Computed values

When orthorhombic TiWAs2 (space group Pmc21) is calculated with MS-B86bl, the electronic density of states near the Fermi level (within about 0.2 eV) is 0.374 states/eV per atom.